First-principles data

Task: estimate the r²SCAN+rVV10 result for the reaction N-H* + N-Mg(C5H5)* → (N)2Mg* + CpH (later ligand exchange; following N-H* + MgCp2 → N-Mg(C5H5)* + CpH; the grafted Mg is bonded to one N and two NH2 of the surface) on β-Si₃N₄(0001) with respective NH₂ and NH surface densities of 6.0 and 6.0 nm⁻² (1.50 nm² cell).
Answer: Hirshfeld charge of the reacting H atom (at the transition state) 0.05 e, Hirshfeld charge of the reacting Mg atom (at the transition state) 0.47 e, highest occupied level of the slab (after the step, with any gaseous product gone, relative to vacuum) -3.92 eV, lowest unoccupied level of the slab (after the step, with any gaseous product gone, relative to vacuum) -0.80 eV and change in the cell's outward dipole (after the step, with any gaseous product gone, from the surface before the step) 0.89 e Å